Calculated properties

With HISS, we obtain for a Ga dopant on an Al site next to the H interstitial in α-aluminum oxide [R-3c] (total magnetic moment 1 μB for q = -2 and 0 μB for q = -3, metastable configuration at q = -2) (remark: it has rearranged away from the named sites; the pair isn't bound at some charges) a ΔQ in the one-dimensional configuration coordinate diagram (-2/-3) of 2.10 amu^½ Å and a max. atomic displacement, -2/-3 of 0.27 Å.
Calculations on a Zn dopant on a Ga site next to a N vacancy in gallium(III) nitride (spin-polarized, total moment 0 μB at charge state +2 and 1 μB at charge state +1) with hybrid DFT (HSE06) (remark: one charge is never the lowest (negative U)) yield a ΔQ in the one-dimensional configuration coordinate diagram (+2/+1) of 4.00 amu^½ Å and a max. atomic displacement, +2/+1 of 0.26 Å.
Calculations on a Sr dopant on a Hf site next to an O vacancy in monoclinic hafnia (3-coordinate O site, mean O–Hf bond length 2.08 Å, spin-only moments 0 μB (charge 0) and 1 μB (charge -1)) with hybrid DFT (HSE06) yield a ΔQ in the one-dimensional configuration coordinate diagram (0/-1) of 3.55 amu^½ Å and a max. atomic displacement, 0/-1 of 0.34 Å.
Calculations on a Cd dopant on a Sn site in cassiterite (stannic oxide) (spin-polarized, total moment 1 μB at charge state -1 and 0 μB at charge state -2) with DFT (r2SCAN) yield a ΔQ in the one-dimensional configuration coordinate diagram (-1/-2) of 1.22 amu^½ Å and a max. atomic displacement, -1/-2 of 0.08 Å.